First-principles data

| Crystal | Symmetry | Case | Method | Remark | Formation energy [eV/atom] | experiment |
|---|---|---|---|---|---|---|
| HfTaW | Imma, orthorhombic | - | r2SCAN meta-GGA | doubtful: it includes the strain energy of another functional's geometry | -0.07 | - |
| Mg4In2SbAs | P4/mmm, tetragonal | - | DFT (PBE) | doubtful: it includes the strain energy of another functional's geometry | -0.12 | - |
| H4FeMnO4 | P2/m, monoclinic | - | r2SCAN+rVV10 | not the ground state; doubtful: it includes the strain energy of another functional's geometry | -1.28 | - |
| orthorhombic LaInO3 | Pnma | - | SevenNet-0 (machine-learned potential) | - | -2.55 | - |
| ZrSi3O8 | P2/m, monoclinic | - | MACE-MPA-0 (machine-learned potential) | - | -2.83 | - |
| HoRu2Sn2 | I4/mmm, tetragonal | - | DFT (PBEsol) | - | -0.24 | - |
| In4GaP2As3 | R3m | - | DFT (PBE) | doubtful: it includes the strain energy of another functional's geometry | -0.22 | - |
| AgScSTe | P1, triclinic | - | PET-OMat-S (machine-learned potential) | - | -0.89 | - |
| InBPAs | P3m1, trigonal | - | PET-OMat-S (machine-learned potential) | - | 0.14 | - |
| WMoO6 | P6/mmm, hexagonal | - | DFT-LDA | - | -2.35 | - |
| Ga2AlAs3 | Cm, monoclinic | Cm order with 50% unlike pairs | PW91 | doubtful: it includes the strain energy of another functional's geometry | -0.41 | - |
| VSnS4 | Cmmm | - | DFT (PBEsol) | - | -0.49 | - |
| RbSn2AsBr2 | P-6m2, hexagonal | - | PET-OMat-S (machine-learned potential) | - | -0.78 | - |
| TaWN2 | P-6, hexagonal | - | LAK | doubtful: it includes the strain energy of another functional's geometry | -0.52 | - |
| Sr2RuO4 | Fmmm, orthorhombic | - | DFT (PBEsol) | doubtful: it relaxed to a cell whose proportions differ from the given one's by over 8% | -2.23 | - |
| TaSiCSn | R3m, rhombohedral | - | rev-vdW-DF2 | - | 0.39 | - |
| SnZnO2 | P4mm, tetragonal | - | r2SCAN+D3(BJ) | doubtful: it includes the strain energy of another functional's geometry | -1.24 | - |
| HfSnTi2O8 | P2, monoclinic | - | r2SCAN meta-GGA | - | -3.09 | - |
| alpha-RbAlF4 | P4/mbm, tetragonal | - | DFT (PBE) | - | -3.35 | - |
| Au2PdSn | Fm-3m, cubic | - | r2SCAN meta-GGA | - | -0.11 | - |
| Ga2AsSb | P3m1, trigonal | - | DFT (PBE) | - | -0.22 | - |
| cubic perovskite BaTiO3 | - | - | DFT (PBE) | doubtful: it includes the strain energy of another functional's geometry | -3.05 | BaTiO3 (P4mm): formation enthalpy -1653 kJ/mol (298 K) |
| Sr2SnRuO6 | I4/m, tetragonal | - | DFT (PBE) | - | -1.96 | - |
| ZrWSi4 | F222, orthorhombic | - | DFT (PBE) | doubtful: it includes the strain energy of another functional's geometry | -0.37 | - |
| Cd2Zn3O5 | Imm2, orthorhombic | - | r2SCAN meta-GGA | - | -1.44 | - |
| Sc2ZnSe4 | Fd-3m | - | DFT (PBEsol) | doubtful: it includes the strain energy of another functional's geometry | -1.39 | - |
| TiAl | P-6m2, hexagonal | - | DFT-LDA | - | -0.26 | TiAl (P4/mmm): formation enthalpy -75 kJ/mol (298 K) |
| KZnAs | P6_3mc, hexagonal | - | PET-OMat-S (machine-learned potential) | - | -0.40 | - |
| Fe6PbO8 | I4/mmm, tetragonal | - | PBE+U | - | -1.39 | - |
| MgSnSi2O7 | C2 | - | LAK | doubtful: it includes the strain energy of another functional's geometry | -2.79 | - |
| Ba10P5ClBr4 | R-3m, rhombohedral | - | RPBE | doubtful: it includes the strain energy of another functional's geometry | -1.55 | - |
| CuZnTlSb2 | Pmmm, orthorhombic | - | DFT (PBE) | - | 0.16 | - |